According to SevenNet-l3i5 (machine-learned potential), NbRu2 (space group P6_3/mmc) (remark: without LO-TO splitting) has a highest-frequency Γ mode without LO–TO splitting of 261 cm⁻¹. At the WC level, PSc5Se4 (space group I4/m) shows a theoretical band-gap energy of 0.00 eV.